Calculated properties

| Compound | System | Method | Remark | Rigid separation energy of neutral HfF(OH) from the surface (no atoms relaxed) [eV] |
|---|---|---|---|---|
| amorphous HfO2 with 6.7 OH per nm², then modified (added HF: 1.7 per nm²) | recoil ejection of HfF(OH) from the surface, HfF(OH) recoiling as a unit along the outward normal, bound to the surface by 4 Hf–O bonds, its Hf initially 2.06 Å below the uppermost atom, 1.19 nm² supercell at 0 K | RPBE on r2SCAN geometries | not checked against measurements; a learned potential made the glass | 13.70 |